DFT results

Crystal & Space group & System & Functional & Remark & Result & experimental value \\
\hline
FeNi$_{2}$ & P$\bar{6}$2m & neutral hydrogen in an interstitial position, 27-atom cell & HSE & doubtful: the cells may be in different spin or electronic states, so their differences needn't come from the stated change & DOS within ~0.4 eV of E$_{F}$ 0.276 states/eV per atom; spin polarisation near the Fermi level -18.30 %; total magnetic moment per cell 41.9 Bohr magnetons; maximum atom-resolved spin moment 3.309 Bohr magnetons & - \\
Sc$_{4}$Pd$_{2}$NiZn & R$\bar{3}$m & neutral nickel vacancy defect, 32-atom cell, from the pure elements & r²SCAN & - & ΔE$_{f}$ 1.23 eV & - \\
Ag$_{2}$AsSe$_{3}$ (0 1 0) & Imm2 & 18.0 Å film & GGA-PBEsol & - & DOS within ~0.2 eV of E$_{F}$ 0.433 states/eV per atom & - \\
Y$_{8}$C$_{3}$NSe$_{4}$ & R$\bar{3}$m & zirconium on the yttrium site (next to 2 C and 1 N), 12.5% Zr & v2-sregTM & - & DOS within ~0.4 eV of E$_{F}$ 0.259 states/eV per atom & - \\
Ca$_{6}$AuZn$_{5}$ & C2/m & aluminum on the zinc site (next to 8 Ca), 1 in 15 & GGA-PBEsol & - & DOS within ~0.4 eV of E$_{F}$ 0.634 states/eV per atom & - \\
Hf$_{4}$NbS$_{10}$ & C2/m & phosphorus on the sulfur site (site 3 of 5), 1 in 30 & rVV10 & - & substitution energy E$_{sub}$ 1.66 eV & - \\
Pd$_{2}$PtGe$_{2}$ (0 1 0) & Cmc2$_{1}$ & 13.6 Å film & vdW-DF-cx & - & DOS within ~0.2 eV of E$_{F}$ 0.259 states/eV per atom & - \\
Ga7N2P5 & I-4m2 & - & MACE-MPA-0 (machine-learned potential) & - & bulk modulus K 86 GPa & - \\
half-Heusler ZrPdGe & F-43m & (110) surface, 10.8 Å film & HISS & - & computed VBM–CBM gap 0.26 eV & - \\
Li2O & Fm-3m & Ag substituting for Li, 1 in 32 & WC & doubtful: it includes the strain energy of another functional's geometry & substitution energy E$_{sub}$ 4.03 eV & - \\
ScSbTe (0 1 0) & Pnma & 8.1 Å film & optB88-vdW & - & computed VBM–CBM gap 0.00 eV & - \\
Ru$_{2}$Rh$_{3}$Co$_{5}$ & P3m1 & - & PBEsol+SOC & - & DOS within ~0.4 eV of E$_{F}$ 1.234 states/eV per atom; maximum atom-resolved spin moment 1.749 Bohr magnetons; largest single-atom μ$_{orb}$ (magnitude) 0.097 Bohr magnetons & - \\
HfSiO$_{4}$ & I4$_{1}$/amd & sodium on the hafnium site, 1 in 6 & r²SCAN & - & cell parameter a 6.573 Å; lattice parameter c 6.069 Å; mean dopant-site bond length (CN = 8) 2.350 Å; relative variation of the volume per atom 2.268 % & - \\
TiMo$_{3}$Ga$_{2}$C$_{2}$ & P3m1 & - & r2SCAN+SOC & - & DOS within ~0.4 eV of E$_{F}$ 0.465 states/eV per atom & - \\
Fe$_{11}$Si$_{5}$ & Pm$\bar{3}$m & arsenic on the iron site (next to 8 Fe), 1 in 22 & PBEsol+DMFT & - & largest screened d-shell local moment in the paramagnetic phase 2.409 Bohr magnetons; maximum equal-time d-shell moment 2.650 Bohr magnetons & - \\
CaYAuGe (1 1 0) & F$\bar{4}$3m & 7.5 Å film & r²SCAN & - & nearest-neighbor distance averaged over all atoms 3.007 Å; geometric slab thickness excluding atomic radii 5.516 Å; shortest interatomic contact 2.896 Å & - \\
NiAu$_{4}$Cu$_{2}$ & I4/mmm & neutral nickel vacancy defect, 28-atom cell, from the pure elements & GGA-PBEsol & - & ΔE$_{f}$ 0.68 eV & - \\
Co$_{3}$Pt$_{2}$Pd$_{2}$Ni & P$\bar{4}$m2 & copper on the cobalt site (site 3 of 3), 1 in 12 & r2SCAN+rVV10 & doubtful: it includes the strain energy of another functional's geometry & substitution energy E$_{sub}$ -0.07 eV & - \\
ordered Mg$_{0.5}$Hg$_{0.5}$O (0 0 1) & C2/c & 10.7 Å film & DFT-LDA & - & IP 6.12 eV & - \\
Rb$_{2}$Sb$_{2}$SSe$_{3}$ & P1 & bismuth on the selenium site (site 2 of 3), 1 in 12 & r2SCAN0 & - & total magnetic moment per cell 1 Bohr magnetons; maximum atom-resolved spin moment 0.398 Bohr magnetons & - \\
HfTa5Mo6 & Immm & neutral Ta vacancy (site 3 of 3), 24-atom cell & r²SCAN & - & avg. 1NN radial relaxation around the defect (+ outward, − inward) -0.052 Å; largest displacement of a host atom 0.074 Å & - \\
Sr2Pd2Ga & C2/c & - & GGA-PBEsol & - & bulk modulus K 58 GPa & - \\
RaPbTeO$_{6}$ (11$\bar{2}$0) & P312 & 11.0 Å film & PET-MAD-S 1.6 (machine-learned potential) & - & surface energy 1.04 J/m² & - \\
YAgSnTe$_{3}$ (0 1 0) & P2$_{1}$/m & 8.5 Å film & vdW-DF2 & - & IP 5.37 eV & - \\
ZnAl$_{2}$O$_{4}$ spinel & - & titanium on the zinc site, 1 in 8 & r²SCAN & - & cell parameter a 8.104 Å; mean dopant-site bond length (CN = 4) 2.026 Å; relative variation of the volume per atom 0.929 % & - \\
BaSi$_{2}$ & P6/mmm & cesium on the barium site, 4.17% Cs & rev-vdW-DF2 & - & DOS within ~0.4 eV of E$_{F}$ 0.488 states/eV per atom & - \\
Mn3Al4 & I4/mmm & neutral Mn vacancy (8-fold site), 35-atom cell & PBEsol+DMFT & - & largest screened d-shell local moment in the paramagnetic phase 1.070 Bohr magnetons; maximum equal-time d-shell moment 2.112 Bohr magnetons & - \\
Y$_{2}$Pd$_{6}$P$_{3}$ & P31m & neutral interstitial phosphorus, 33-atom cell & r²SCAN & - & DOS within ~0.4 eV of E$_{F}$ 0.390 states/eV per atom & - \\
TiIr$_{2}$Ga (1 0 0) & I4/mmm & 4.1 Å film & BLYP & doubtful: it includes the strain energy of another functional's geometry & surface energy 1.41 J/m² & - \\
GeBiSbTe4 & Cm & - & DFT-LDA & - & computed VBM–CBM gap 0.30 eV & GeBiSbTe4 (trigonal, R-3m): band gap 0.2 eV \\
ZrNb$_{3}$C$_{3}$ (11$\bar{2}$0) & R3m & 7.9 Å film & HISS & doubtful: it includes the strain energy of another functional's geometry & surface energy 3.17 J/m² & - \\
CuAl$_{2}$Se$_{3}$I & Cm & - & GGA-PBEsol & - & formation enthalpy -0.68 eV/atom & - \\